- W3RhB3 (Cmcm), neutral W-on-Rh antisite, 42-atom cell: DFT (r2SCAN) mean outward shift of the defect site's first shell of neighbours 0.056 Å, largest shift of a host atom 0.170 Å
- HfZr3N2 (Cmmm), tin substitutional on hafnium (Sn_Hf), substituted fraction x = 1/4: PET-OMat-S (machine-learned potential) substitution energy 2.76 eV
- WTiC2 (Pmm2), neutral W vacancy, 32-atom cell: HSEsol density of states within about 0.4 eV of the Fermi level 0.434 states/eV per atom
- SnGe3 (I-42d), (110) surface, 4.2 Å film, hydrogen-capped: DFT (PBEsol) calculated band gap 1.60 eV
- Mn2Co2SiGe (P-6m2): DFT (r2SCAN) net moment 1.20 μB per atom
- Ti3TaN (Pm-3m), neutral tantalum monovacancy (V_Ta), 40-atom supercell, referenced to the pure elements: DFT (PBEsol) defect formation energy 2.07 eV
- Hf5Ru3 (P4/mmm), iridium substitutional on ruthenium (Ir_Ru) (site 1 of 2), substituted fraction x = 1/12: DFT (r2SCAN) substitution energy -0.62 eV
- SrLa4Se5(1 0 0) surface (I4/mmm), 8.5 Å slab: DFT (r2SCAN) density of states within about 0.2 eV of the Fermi level 0.557 states/eV per atom
- ScHfTe4 (P2/m): r2SCAN+D3(BJ) density of states within about 0.2 eV of the Fermi level 0.350 states/eV per atom
- CrAu6In (P4/mmm): optB88-vdW (remark: not the ground state) density of states within about 0.4 eV of the Fermi level 0.394 states/eV per atom, spin polarisation near the Fermi level 5.30 %, largest spin moment on one atom 3.773 μB
- TiCoSi (P-62m), bismuth substitutional on cobalt (Bi_Co), substituted fraction x = 1/9: DFT (LDA) (remark: doubtful: it includes the strain energy of another functional's geometry) substitution energy 3.93 eV
- alpha′-Ag3In (Pm-3m), Cu substituting for In, 1 in 8: r2SCAN+SOC (remark: doubtful) substitution energy 0.43 eV